Computed values

strontium dioxide in Cmcm, substitutional yttrium impurity at the strontium site, substitution level 1/12 by HISS => calculated maximum bandgap in the neighbourhood of the Fermi energy 4.054 eV, calculated gap between the highest occupied and lowest unoccupied levels 4.054 eV, net spin magnetization integrated over the cell 1 μB, largest local magnetic moment (spin contribution) 0.508 μB
Na₂ScSbTe₄ in P2/m, neutral tellurium-on-antimony antisite, 32-atom supercell by HSE06 => calculated maximum bandgap in the neighbourhood of the Fermi energy 0.941 eV, calculated gap between the highest occupied and lowest unoccupied levels 0.000 eV